Calculated properties

Li4SrSe2I2 (P4/mmm, no. 123)
functional: GW (G0W0 from PBE)
calculated minimum direct energy gap: 3.851 eV